PbGe<sub>2</sub>Si<sub>5</sub> in Cm | r²SCAN+SOC | volume 23 Å³/atom
Mg2SSe in I-42d | MN15 | calculated smallest direct gap 5.169 eV
Na2LaScSeS3 in Pm, -1% biaxial strain in the (010) plane | DFT-r2SCAN | energy relative to the unstrained cell 1.401 meV/atom | mean in-plane stress, positive in tension -0.968 GPa
MgBiS<sub>2</sub>I in C2/m | DFT-PBEsol | electron effective mass 0.32 m_e
AuNCO in Cmcm | PBEsol+D3(BJ) (remark: doubtful: it includes the strain energy of another functional's geometry) | formation energy 0.4 eV/atom
MnGa<sub>2</sub>Se<sub>4</sub> in I-42m | DFT-r2SCAN | magnetic moment 0.0 μB/atom
Mg2C3 in C2/m, -1.5% biaxial strain in the (100) plane | HISS | lowest optical phonon at the zone centre (negative if imaginary) 250.4 cm⁻¹
In<sub>2</sub>AlPAs<sub>2</sub> in P3m1 | DFT-PBEsol | elastic constant C13 35.94 GPa | elastic constant C33 122.2 GPa | elastic constant C44 28.35 GPa | Poisson's ratio (Hill average) 0.285 | Vickers hardness (empirical estimate) 4.865 GPa | longitudinal speed of sound in a polycrystal 4.741 km/s